Compound & Space group & Case & Functional & Remark & Result \\
\hline
TiMo3Te8 & Pm & - & PBE+D3(BJ) & - & volume 24 Å³ per atom \\
LaPt$_{5}$ & P6/mmm & - & r2SCAN meta-GGA & - & N(E) within ~0.4 eV of E$_{F}$ 0.642 states/eV per atom \\
BaPb3 & R-3m & (0001) surface, 14.3 Å film & GGA-PBE & - & N(E) within ~0.2 eV of E$_{F}$ 0.443 states/eV per atom \\
GaAlAsSb & Pm & - & GGA-PBE & - & bulk modulus 55 GPa \\
MgZnGeO$_{4}$ & Imma & substitutional fluorine on the oxygen site (next to 1 Ge, 1 Mg and 2 Zn), 1 in 16 & DFT-LDA & doubtful & total magnetization of the cell 0.077 μ_B; highest spin magnetic moment among all atomic sites 0.045 μ_B \\
rock-salt InN & Fm-3m & (001) surface, 4.6 Å film & GGA-PBEsol & - & N(E) within ~0.2 eV of E$_{F}$ 0.105 states/eV per atom \\
ordered Mg$_{0.5}$Zn$_{0.5}$Se & P6$_{3}$mc & - & SevenNet-l3i5 (machine-learned potential) & - & bulk modulus 48 GPa \\
In3PAsSb & Imm2 & - & PET-MAD-S 1.6 (machine-learned potential) & - & Debye characteristic temperature from elastic data 233.3 K \\
Fe2PtPd & Pmmm & (110) surface, 6.5 Å film & revPBE & - & workfunction 4.7 eV \\
NiIrSi$_{2}$ & Pmn2$_{1}$ & (100) face, 6.9 Å film & r2SCAN meta-GGA & - & workfunction 5.0 eV \\
MgGeAs$_{2}$ & I$\bar{4}$2d & (110) face, 8.4 Å film & r2SCAN meta-GGA & - & E$_{vac}$ − E$_{CBM}$ 4.4 eV \\
ordered In$_{0.5}$Ga$_{0.5}$Se & P3m1 & - & HSE06 hybrid DFT & - & calculated VBM–CBM gap 1.2 eV \\